Calculated properties

CH3CHCH2* → CH3CHCH* + H* on Ru(10-11) was studied in r²SCAN+rVV10//rev-vdW-DF2 (remark: the same calculation in rev-vdW-DF2 missed its lab check), where its ETS − EIS, with the adsorbed reactant as initial state equals 0.33 eV and its ETS − E(gas-phase reactant) equals -1.58 eV. an isolated pair of neutral Sc and Kr atoms (lowest electronic state found) was studied in scalar-relativistic r²SCAN, where its HOMO energy at 1.2 Å equals -3.31 eV, its HOMO energy at 1.3 Å equals -2.94 eV, its HOMO energy at 1.4 Å equals -2.55 eV, its HOMO energy at 1.5 Å equals -2.41 eV, its HOMO energy at 1.6 Å equals -2.41 eV and its HOMO energy at 1.8 Å equals -2.60 eV. Within DFT (r2SCAN), an In atom (with a share of the trapped electrons; neighbours O at 2.15, 2.19, 2.27 and 2.31 Å; nearest metal In at 2.78 Å; 1.77 Å from the defect) at an O vacancy holding one H (charge -1; as H on metal; the missing O was bonded to 3 In; nearest metals In at 1.8 Å, In at 2.0 Å, In at 2.5 Å, Zn at 2.6 Å and In at 3.6 Å) in non-crystalline In–Ga–Zn oxide with [In]:[Ga]:[Zn] = 3:1:1 (remark: not checked against measurements; a learned potential made the glass; metals trap two of the electrons, and in HSE06 such forms are almost never as stable as charge +1; without the cell's charged background, about 0.2 eV higher per unit of positive charge; with the core hole its sign may differ) is found to have an initial-state In 1s core-level binding energy shift relative to the In average in the defect-free film of 0.32 eV and a ΔEB(In 1s, initial state) with respect to the same site in the defect-free cell of 0.21 eV. One N2 molecule in reduced-density amorphous SiO2 was studied in transition-state theory on r²SCAN on r²SCAN+rVV10 geometries (remark: not checked against measurements; the glass is a bond-switching model; uncertain by an order of magnitude or more; a real film may be far more permeable; in some cells one of the path's saddles is unconfirmed, so the barrier may be too low, or the top is approximate, as no saddle converged, or what the saddle joins is unconfirmed, or the barrier is only a lower bound for its path), where its common logarithm of the infinite-dilution permeability in mol m⁻¹ s⁻¹ Pa⁻¹ at T = 25 °C (median of 5 supercells) equals -17.1, its common logarithm of the infinite-dilution permeability in mol m⁻¹ s⁻¹ Pa⁻¹ at T = 200 °C (median of 5 supercells) equals -16.0, its common logarithm of the infinite-dilution permeability in mol m⁻¹ s⁻¹ Pa⁻¹ at T = 400 °C (median of 5 supercells) equals -15.3 and its common logarithm of the infinite-dilution permeability in mol m⁻¹ s⁻¹ Pa⁻¹ at T = 900 °C (median of 5 supercells) equals -14.5. a molybdenum adatom on copper (110) was studied in r²SCAN+rVV10 (remark: this method missed its lab check on metal adatoms; functionals disagree on its spin; one such structure, met by chance), where its adsorption energy from the free atom, once it has entered or rearranged the surface equals -3.433 eV. the reaction Cu(dmap)2* → Cu(CH3N(CH3)CH2CH(CH2)O)(dmap)* + H* on Al-terminated θ-CuAl2(001) precovered with 3.8 CH3 per nm² (1.83 nm² cell, dmap: 1-dimethylamino-2-propoxide) was studied in harmonic transition-state theory on rev-vdW-DF2 (remark: this method missed its lab check on clean surfaces' barriers; the surface itself rearranges; the layer rearranges into a higher form than its reference, and a lower one may exist; the search may have missed a lower arrangement of the layer; may be too fast, as any rise to the separated fragments isn't counted), where its log10 of the forward rate constant in s⁻¹ at 200 °C equals -1.3, its log10 of the forward rate constant in s⁻¹ at 300 °C equals 1.2, its log10 of the forward rate constant in s⁻¹ at 400 °C equals 2.9 and its log10 of the reactive sticking coefficient at 300 °C, neglecting site blocking by the layer equals 0.0. perovskite-phase CaTiO3 (space group Pnma, unstressed, pseudo-cubic axes ordered a ≤ b ≤ c, fixed-strain monodomain response at 0 K) was studied in DFT (LDA) (remark: the same calculation in r2SCAN+rVV10 missed its lab check; functionals disagree over twofold along one direction; the soft mode is very sensitive to the pseudopotentials; r2SCAN+rVV10 overestimates undoped CaTiO3's permittivity), where its static κ along the a axis equals 155, its static permittivity εb equals 213 and its εc(0) equals 213. An In atom (neighbours O at 2.03, 2.07, 2.10, 2.22 and 2.35 Å; H at 2.42 Å; nearest metal Zn at 3.18 Å; 2.42 Å from the defect) at interstitial H (charge 0; as H on metal; nearest metals Zn at 1.6 Å, Zn at 1.9 Å, In at 2.4 Å, Zn at 3.1 Å and Zn at 3.2 Å) in amorphous In-Zn oxide (In:Zn = 1:1) was studied in DFT (r2SCAN) (remark: a learned potential made the glass; the structure isn't a minimum in HSE06; this form is never the stable one in HSE06), where its local s spin magnetization inside the PAW sphere equals -0.003 electrons, its p spin population ρp inside the atom's PAW sphere equals -0.003 electrons and its l = 2 spin population in the atom's PAW augmentation sphere equals 0.002 electrons. interstitial H in amorphous InGaZnO4 (cooled at 3 K/ps) (charge -1, as a hydroxyl whose O is bonded to Ga at 1.85 Å, Zn at 2.02 Å, with the next O 2.01 Å from H) was studied in DFT (r2SCAN) (remark: a learned potential made the glass; this method's wavenumbers just missed their lab check), where its ν_O-H (harmonic) equals 3438 cm⁻¹, its interatomic distance of the O–H bond equals 0.980 Å and its Bader charge on H equals 0.62 e. a parallel bilayer of GaS in AbbA BccB stacking (sites lettered from the bottom, anions in capitals, doped by two symmetric gates, carriers at 300 K, atoms held fixed) was studied in r²SCAN+rVV10 (remark: not checked against measurements), where its fraction of the 2DHG in layer 1 from the bottom at sheet density ps = 3×10¹³ cm⁻² equals 0.50, its fraction of the 2DHG in layer 2 from the bottom at sheet density ps = 3×10¹³ cm⁻² equals 0.50, its fraction of the 2DHG in layer 1 from the bottom at sheet density ps = 1×10¹³ cm⁻² equals 0.49, its fraction of the 2DHG in layer 2 from the bottom at sheet density ps = 1×10¹³ cm⁻² equals 0.51, its fraction of the 2DHG in layer 1 from the bottom at sheet density ps = 0.3×10¹³ cm⁻² equals 0.49 and its fraction of the 2DHG in layer 2 from the bottom at sheet density ps = 0.3×10¹³ cm⁻² equals 0.51. Within B2GP-PLYP-D3(BJ)//ωB97X-D3(BJ), gaseous PMe2Ph (name: dimethyl(phenyl)phosphine) (remark: not checked against measurements) is found to have an IP_vert of 8.06 eV and an adiabatic IP of 7.40 eV. polar Pca2₁ Hf0.5Zr0.5O2 containing Er on 12.5% of cation sites together with compensating O-site vacancies on 3.12% of O sites (cell and ions relaxed to zero stress, single Hf14Zr14Er4O62 SQS cell) was studied in DFT (PBEsol), where its mean static k value at fixed strain equals 25.7, its ε11^S (static, a = long axis) equals 21.6, its static dielectric constant along b at fixed strain equals 25.8 and its εcc(0) at fixed strain, c being the polar axis equals 29.6. Within ωB97M-V//r²SCAN+rVV10, the reaction Zr(NMe2)* + 3 F* → Zr vacancy + ZrF3(NMe2)(g) at a top Zr atom (originally bonded to already come out onto the surface, 6.4 Å from its site, and has 6 F) on ZrO2(-111) (monoclinic, fluorinated surface, 18.0 F/nm²) (with surface reconstruction, 1.33 nm² surface cell) (remark: not checked against measurements; includes a rearrangement of the surface; the surface has many rebuilt forms, and lower ones may exist; the surface is metastable, as it has a lower form) is found to have an energy cost of releasing the etch product from the surface into the gas phase of 2.99 eV. Within CCSD(T)//PBE0-D3(BJ), the gas-phase reaction YH3 + NH3 → YH2(NH2) + H2 (remark: not checked against measurements) is found to have a molar enthalpy of reaction, Δ_rH_m, at 298 K of -115.5 kJ mol⁻¹. A F substitutional on P (F_P) in zinc-blende InP (neutral charge state, relaxed off-site F, interstitial-vacancy-like configuration) was studied in DFT (PBEsol) (remark: rough, as an atom is too loosely held to be harmonic), where its minimum principal value of the onsite force-constant tensor Φii of the fluorine atom equals 0.6 eV/Å², its F self-force constant in the principal direction of intermediate stiffness equals 1.8 eV/Å² and its on-site IFC of F (stiffest axis) equals 7.6 eV/Å². a free-standing (0001) film of 3 cation layers cut from wurtzite (P63mc) GaN (2×2 cell, with 3 × (F⁻ added on the positive face and H⁺ added on the negative face) per 35 Å² cell) was studied in r²SCAN+rVV10 (remark: the same calculation in HSE06 missed its lab check; sensitive to the arrangement of H; the k-mesh can miss a band edge), where its bulk-referenced ionization potential of the positively polarized surface equals 7.48 eV and its ionisation energy from the bulk band edge (polarisation's negative face) equals 4.36 eV. one Ga atom on a defect-free, freestanding hexagonal SiO2 bilayer was studied in RPBE on r²SCAN+rVV10 geometries (remark: not checked against measurements), where its activation energy for penetration of the sheet from the site where it lands equals 1.19 eV. Within PBEsol on r²SCAN geometries, an extra Li atom in amorphous CaMgSi2O6 (Fermi level at mid-gap) (remark: not checked against measurements; a learned potential made the glass) is found to have a q of the most stable charge state of 1 e. Within DFT (PBEsol), rock-salt YSe [Fm-3m] (r2SCAN structure) (remark: the lattice has imaginary phonons at 295 K in one or more functionals) is found to have a Fermi velocity averaged over the Fermi surface of 8.75 ×10⁵ m/s. Within rev-vdW-DF2//r²SCAN+rVV10, the reaction Hf(acac)2* + F* + Sn(acac)2(g) → Hf(acac)3* + SnF(acac)(g) at a top Hf atom (originally bonded to already come out onto the surface, 6.3 Å from its site, and has 6 F) on HfO2(-111) (monoclinic, fluorinated surface, 18.3 F/nm²) (with surface reconstruction, 1.31 nm² surface cell) (remark: not checked against measurements; crowded by its periodic images; the surface has many rebuilt forms, and lower ones may exist; the surface is metastable, as it has a lower form) is found to have a reaction energy of the ligand uptake step of -0.24 eV. one aluminum atom on an unsupported 1H-WSe2 monolayer with two neighbouring columns of selenium removed (at the site of strongest binding) was studied in r²SCAN+rVV10, where its out-of-plane distance from the centre plane of the sheet equals 1.40 Å, its Bader charge on the Al atom equals 1.41 e, its Hirshfeld atomic spin moment, Al equals 0.00 μB, its total magnetization equals 1 μB, its minimum Al–W distance equals 2.48 Å and its minimum Al–Se distance equals 2.52 Å. Within DFT (r2SCAN), a Ga atom (with a share of the trapped electrons; neighbours O at 1.87, 1.88 and 1.95 Å; nearest metal Ga at 2.44 Å; 1.71 Å from the defect) at an O vacancy holding one H (charge -1; as H on metal; the missing O was bonded to 3 Ga; nearest metals Ga at 1.5 Å, Ga at 1.7 Å, Ga at 2.2 Å, Ga at 2.9 Å and Ga at 3.4 Å) in amorphous Ga2O3 (a-Ga2O3) (remark: a learned potential made the glass; metals trap two of the electrons, and in HSE06 such forms are almost never as stable as charge +1; includes a lasting rearrangement of the glass) is found to have a change in atomic-sphere s occupancy Δns (same atom, with the defect minus without) of 0.10. F⁻-mediated splitting of GeH(SiH3)(OH)-SiH3 (SiGe model cluster) at its Ge–Si bond under aqueous conditions (direct mechanism with no adduct intermediate, 3 additional explicit waters, etchant concentration 1 mol/L) was studied in PBE0-D3(BJ)/SMD//B3LYP-D4 (remark: this method missed its lab check; no saddle was found, so a constrained structure stands in for it), where its Gibbs free energy of the first transition state (Ge-F bond formation and Ge-Si bond cleavage) relative to the separated reactants at 25 °C equals 139.0 kJ mol⁻¹. Within PBEsol + Boltzmann transport, single H adsorbate per surface cell on the (110) surface of CsCl-type RuSi (96 Å² surface supercell) (remark: the same calculation in r2SCAN missed its lab check on pure metals; a wider cell would probably scatter more) is found to have a surface diffuseness 1 − p (0 = fully specular) of 0.284, a ⟨Δρ·d⟩ per surface, average over current directions, thick film of 8.80 μΩ cm nm, a (ρ − ρ_bulk)·d per surface of a thick film, current parallel to [001] of 4.81 μΩ cm nm, a (ρ − ρ_bulk)·d per surface of a thick film, current parallel to [1-10] of 12.79 μΩ cm nm, a non-specular (diffuse) scattering cross section per defect of 2.6 Å² and a Δ(ρt)/nd with nd in nm⁻² (clean surface as reference) of 0.81 μΩ cm nm.